{"compound": "Co3 Mo1 Ru3 W1", "space_group": "P-6m2, hexagonal", "system": "Rh_Ru center, 1 out of 9", "method": "AM05", "remark": "doubtful: it includes the strain energy of another functional's geometry", "substitution energy E_sub [eV]": -0.41}
{"compound": "Rh4 Sc2 Sn1 Zn1", "space_group": "R-3m, rhombohedral", "system": "Li_Zn center, 1 out of 4", "method": "hybrid DFT (HSE06)", "D(E) averaged from about 0.4 eV below to about 0.4 eV above E_F [states/eV per atom]": 0.148}
{"compound": "Co1 Ni2 Sn4", "space_group": "C2/m, monoclinic", "system": "(001) slab, thickness t = 15.0 Å", "method": "DFT (PBEsol)", "D(E) averaged from about 0.2 eV below to about 0.2 eV above E_F [states/eV per atom]": 0.569}
{"compound": "K1 P2 Rb1 Zn2", "space_group": "P-3m1, trigonal", "method": "PBEsol+D3", "electron effective mass m* [mₑ]": 0.13}
{"compound": "Al3 Ga5 Sb8", "space_group": "Amm2, orthorhombic", "system": "neutral Ga_Sb center (site 3 of 5), simulation box of 32 atoms", "method": "DFT (r2SCAN)", "mean radial shift ⟨Δr⟩ of the defect's first neighbours (negative if inward) [Å]": -0.149, "maximum host-atom displacement [Å]": 0.200}
{"compound": "Co2Pd2PtMn4", "space_group": "C2/m", "method": "DFT (PBEsol)", "mean atomic volume [Å³/atom]": 13.0}
{"compound": "Ga1 Rh2 Si1 Y1", "space_group": "P4/nmm, tetragonal", "system": "(100) slab, thickness t = 8.1 Å", "method": "HISS", "computed VBM–CBM gap [eV]": 0.00}
{"compound": "Ge2 Pd3 Pt3 Si1", "space_group": "P3, trigonal", "system": "neutral Si_Ge center (3-fold site), 27-atom simulation cell, with respect to the elemental phases", "method": "DFT (r2SCAN)", "remark": "doubtful: it includes the strain energy of another functional's geometry", "E_form [eV]": -0.61}
{"compound": "Ti2MoSi2", "space_group": "P4/mbm", "system": "Cr substituting for Mo, 1 in 6", "method": "DFT (r2SCAN)", "substitution energy E_sub [eV]": 0.92}
{"compound": "Al5 Co1 Ni1 Ru3", "space_group": "P4mm, tetragonal", "method": "DFT (PBEsol)", "D(E) averaged from about 0.4 eV below to about 0.4 eV above E_F [states/eV per atom]": 0.580}
{"compound": "Al10 Cu1 Ir1 W4", "space_group": "P4/mmm, tetragonal", "system": "neutral Ir_W center (site 1 of 3), 32-atom simulation cell, with respect to the elemental phases", "method": "DFT (r2SCAN)", "E_form [eV]": -1.07}
{"compound": "Sr2Pt4GaAl3", "space_group": "C222", "system": "La substituting for Sr, 1 in 6", "method": "SevenNet-l3i5 (machine-learned potential)", "substitution energy E_sub [eV]": -0.65}
{"compound": "Cr1 F1 Li2 O2", "space_group": "P-3m1, trigonal", "system": "neutral O_i center, 24-atom simulation cell, with respect to the elemental phases", "method": "DFT (PBEsol)", "remark": "not the ground state", "E_form [eV]": 2.26}
{"compound": "Mo1 P1 Rh1", "space_group": "Pnma, orthorhombic", "system": "(010) slab, thickness t = 5.8 Å", "method": "hybrid DFT (HSE06)", "remark": "doubtful: it includes the strain energy of another functional's geometry", "surface formation energy [J/m^2]": 2.57}
{"compound": "Bi4 Hf1 Ni4 Zr2", "space_group": "Fmm2, orthorhombic", "system": "neutral V_Bi center (4-fold site), 33-atom simulation cell, with respect to the elemental phases", "method": "r²SCAN+rVV10", "E_form [eV]": 4.64}
{"compound": "Rh2AgGa2", "space_group": "P4/mbm", "system": "(100) surface, 14.2 Å film", "method": "DFT (r2SCAN)", "WF [eV]": 4.47}